{"formula": "ZrIr6Ge3Si3", "sg": "P-6m2", "xc": "PW91", "calculated bandgap energy [eV]": 0.0}
{"formula": "tetragonal ordered PbTe0.5S0.5", "sg": "P4/mmm, #123", "case": "+5.4% [110]/[001] shear strain", "xc": "PBE", "E_strained − E_unstrained [meV atom⁻¹]": 4.386, "τ [GPa]": 0.826}
{"formula": "hexagonal Sn3GaHf5", "sg": "P63/mcm, #193", "xc": "PBEsol", "formation energy per atom [eV atom⁻¹]": -0.6}
{"formula": "HfZrO4", "sg": "P21", "case": "+1.2% biaxial strain in the (001) plane", "xc": "PBEsol", "unit cell dimension a [Å]": 5.095, "b-axis lattice constant [Å]": 5.116, "c [Å]": 5.197, "mass per unit volume [g/cm³]": 8.182, "avg. NN distance r_NN [Å]": 2.076, "minimum first-shell distance around Hf [Å]": 2.046}
{"formula": "hexagonal CuLi2AgS2", "sg": "P-6m2, #187", "case": "at 12 gigapascals", "xc": "PBEsol", "volume strain ε_V [%]": -15.99}
{"formula": "monoclinic ScInO3", "sg": "C2/m, #12", "xc": "PBEsol", "V/N [Å³ per atom]": 13}
{"formula": "perovskite BaZrS3", "sg": "Pnma", "xc": "r2SCAN", "remark": "without LO-TO splitting", "highest-frequency Γ mode without LO–TO splitting [cm-1]": 369}
{"formula": "trigonal Ga2Co6NbHfTa2", "sg": "P3m1, #156", "xc": "PBE", "V/N [Å³ per atom]": 14}
{"formula": "rhombohedral Mn2SrSb2O8", "sg": "R-3, #148", "xc": "r2SCAN", "maximum site-projected spin moment [Bohr magnetons]": 4.500}
{"formula": "cubic cesium hexachlorotitanate (Cs2TiCl6)", "sg": "Fm-3m, #225", "case": "at 6 gigapascals", "xc": "TASK", "electron band mass [mₑ]": 2.32}
{"formula": "K2PdBr4", "sg": "P4/mmm", "xc": "PBEsol", "remark": "doubtful", "relative permittivity ε_r (electronic contribution, averaged over directions)": 3.192, "static refractive index n(0) averaged over directions": 1.787}
{"formula": "GeSe", "case": "sheet, +1% biaxial strain in its plane", "xc": "PBE+D3", "remark": "doubtful", "valence band maximum below the vacuum level [eV]": 5.2}
{"formula": "rhombohedral Nb2LiKO6", "sg": "R3m, #160", "case": "biaxial ε_∥ = -0.8%, (0001) plane", "xc": "r2SCAN", "V/N [Å³ per atom]": 15}
{"formula": "orthorhombic Zr2Pb2Se3Te3", "sg": "Amm2, #38", "xc": "MACE-MPA-0 (machine-learned potential)", "remark": "doubtful: it includes the strain energy of another functional's geometry", "formation energy per atom [eV atom⁻¹]": -0.7}
{"formula": "orthorhombic ZrGe2SiO8", "sg": "Cmmm, #65", "case": "biaxially strained by +1.6% in the (001) plane, cell otherwise fixed", "xc": "revPBE", "calculated E_g^dir [eV]": 1.331}
{"formula": "rhombohedral ordered Ge0.75Si0.25", "sg": "R3m, #160", "case": "biaxial ε_∥ = -1.5%, (0001) plane", "xc": "PET-OMat-S (machine-learned potential)", "remark": "without LO-TO splitting", "highest-frequency Γ mode without LO–TO splitting [cm-1]": 393}